DFT results

When Zr migration by the vacancy mechanism in cubic BAs (space group F-43m) (path: the lowest for long-range travel, on B's site, paired with a vacancy of B, charge -2) is calculated with r2SCAN (remark: a rival form or path lies close; not checked against measurements), the migration volume (positive if pressure raises the barrier) is -0.7 Å³, the slope of the migration barrier with tensile biaxial strain in the (001) plane (minimum over orientations) is -199 meV/%, the slope of the migration barrier with tensile biaxial strain in the (001) plane (maximum over orientations) is 153 meV/%, the slope of the migration barrier with tensile strain under uniaxial stress along [110] (minimum over orientations) is -184 meV/% and the slope of the migration barrier with tensile strain under uniaxial stress along [110] (maximum over orientations) is 139 meV/%.
We ran r2SCAN on a Ga atom (bonded to 5 O; 2.35 Å from the defect) at interstitial H (charge +1; as a hydroxyl; nearest metals Ga at 2.3 Å, Ga at 2.4 Å, In at 2.8 Å, Ga at 2.9 Å and In at 3.0 Å) in amorphous In-Ga-Zn oxide (In:Ga:Zn = 1:2:1) (remark: such values missed their lab check; a learned potential made the glass; includes a lasting rearrangement of the glass) and found that its quadrupole coupling C_Q of ⁷¹Ga is 23.8 MHz and its field-gradient asymmetry η is 0.65.
We ran HSE06-D3(BJ)//r2SCAN+rVV10 on the reaction SbH3(g) → SbH2* + H* (dissociative adsorption) at the two atoms of the upper terrace's last dimer (bare Si and bare Si) on otherwise H-passivated Si(001)-2×1 surface with rebonded SB steps (4.73 nm² surface cell) (remark: not checked against measurements) and found that its adsorption energy before reaction (negative if bound) is -0.46 eV and its reaction energy (from the separated reactants to the product) is -2.75 eV.
When Si on As's site next to interstitial Li in zinc-blende GaAs (space group F-43m) (charge 0, C3v symmetry, local vibrational mode: the 3rd highest of 4, shared by the defect's Si and Li, 2-fold degenerate) is calculated with RPBE at r2SCAN's lattice, the harmonic wavenumber (64-site cell, one k-point) is 357 cm-1.
We ran r2SCAN on interstitial O near the interface of SiO2 on Si0.75Ge0.25(110) strained to Si (0.3 Å into the Si0.75Ge0.25 from interface 1, bonded to 2 Si at charge 0, bonded to 2 Si at charge -2) (remark: one site in one model; one charge is only metastable; its rebonding leaves an atom further out short of a bond; the same calculation in HSE06 missed its lab check) and found that its transition level above valence band of Si0.75Ge0.25 (0/-1) is 3.56 eV and its transition level above valence band of Si0.75Ge0.25 (-1/-2) is 0.72 eV.
When the recoil ejection of OSiF2(OH) from the surface of rearranged form of amorphous SiO2 with free OH, then modified (added HF: 5.5 per nm²) (kick along the outward normal to the group OSiF2(OH) as a whole, which has 1 O-Si bond to the surface and whose O lies 2.54 Å below the highest atom, 1.45 nm² cell at 0 K) is calculated with PBEsol on r2SCAN geometries (remark: not checked against measurements; a learned potential made the glass), the frozen-atom removal energy (to take neutral OSiF2(OH) far away with every atom frozen) is 7.78 eV.
We ran DD-PBE0 on HSE06 geometries on the complex formed by a Mg atom occupying a Ga lattice site and a Cl atom occupying an O lattice site in monoclinic Ga2O3 (defect charge +1, electron spin 1/2, O site with 3 O–Ga bonds averaging 1.91 Å and Ga site with 6 Ga–O bonds averaging 2.00 Å, symmetry approx. C1) and found that its net spin on all the Cl atoms is 0.00 electrons, its net spin on all the Ga atoms is -0.01 electrons, its net spin on all the Mg atoms is 0.00 electrons and its net spin on all the O atoms is 1.02 electrons.
We ran PBEsol at r2SCAN's lattice on B on Mg's site in MgO (space group Fm-3m) (charge -1, C4v symmetry) and found that its bond length B-O (at the defect) is 1.377 Å.